Computed values

Task: estimate the r2SCAN molecular dynamics result for the recoil ejection of F from the surface of (110) surface of aluminum, initially bare, with 13.3 fluorine atoms added per square nanometer (T = 0 K, cell area A = 0.90 nm², E_recoil = 9.392 eV, outward and ⊥ surface, outermost F bound to 1 surface Al, single trajectory).
Answer: upward displacement of the F atom at 59.7 fs 3.55 Å